{"formula": "monoclinic O4SiSn", "sg": "P2", "xc": "r2SCAN+D3(BJ)", "calculated energy band gap [eV]": 3.24}